Calculated properties

| compound | space group | method | result |
|---|---|---|---|
| gillespite-type CrCaSi4O10 | - | r2SCAN+U | ⟨q_Bader⟩(Ca) 1.66 e; ⟨q_Bader⟩(Cr) 1.48 e; ⟨q_Bader⟩(Si) 3.35 e; ⟨q_Bader⟩(O) -1.65 e |
| Y10RuAg3 | P63/mmc | r²SCAN | ⟨q_Bader⟩(Ru) -3.07 e; ⟨q_Bader⟩(Ag) -2.04 e |
| Np2Rb5Cl12 | P-1 | r2SCAN+U | ⟨q_Bader⟩(Rb) 0.88 e; ⟨q_Bader⟩(Np) 2.29 e; ⟨q_Bader⟩(Cl) -0.75 e |
| Ba2InGe2 | P4/mbm | r²SCAN | ⟨q_Bader⟩(Ba) 1.15 e; ⟨q_Bader⟩(In) -0.34 e; ⟨q_Bader⟩(Ge) -0.98 e |
| Mo2WS6 | P3m1 | r2SCAN+rVV10 | ⟨q_Bader⟩(W) 1.46 e; ⟨q_Bader⟩(Mo) 1.31 e; ⟨q_Bader⟩(S) -0.68 e |
| FrK2Yb(PO4)2 | P-3m1 | r²SCAN | ⟨q_Bader⟩(Fr) 0.90 e; ⟨q_Bader⟩(K) 0.87 e; ⟨q_Bader⟩(Yb) 2.26 e; ⟨q_Bader⟩(P) 3.86 e; ⟨q_Bader⟩(O) -1.58 e |
| AlGaZn | Amm2 | r²SCAN | ⟨q_Bader⟩(Zn) -0.30 e; ⟨q_Bader⟩(Ga) -0.37 e; ⟨q_Bader⟩(Al) 0.67 e |
| C12H8Br2O | Ccc2 | r2SCAN+rVV10 | ⟨q_Bader⟩(C) 0.05 e; ⟨q_Bader⟩(H) 0.09 e; ⟨q_Bader⟩(O) -1.19 e; ⟨q_Bader⟩(Br) -0.08 e |